First-principles data

When dicobalt hexacarbonyl tert-butylacetylene (CCTBA) on bare tungsten (110) (intact molecule, surface coverage 0.67 nm^-2) is calculated with vdW-DF2 (remark: partly dissociated, with a bond stretched by over 18%), the shortest bond from adsorbate Co to surface W is 2.59 Å.